DFT results

Formula & Space group & Case & Method & Result & observed \\
\hline
GeSi3O8 & P2/m & neutral Si vacancy (site 1 of 2), 48-atom cell, from the pure elements & r²SCAN & formation enthalpy 15.28 eV & - \\
AlPO4 & I-4 & neutral point defect P_Al, 48-atom supercell at -1% (001) epitaxial strain & r²SCAN & calculated largest energy gap near the Fermi level 3.123 eV; calculated E_LUMO − E_HOMO 3.123 eV & undoped AlPO4 (phase not stated): optical gap 8.1 eV \\
ordered Mg0.5Zn0.5O & P4/mmm & (110) slab, 12.7 Å thin film & r²SCAN & electron affinity (EA) 2.68 eV & - \\
FeB-type TiSi & - & (001) slab, 5.0 Å thin film & PBEsol & density of states within about 0.2 eV of the Fermi energy 1.221 states/eV per atom & - \\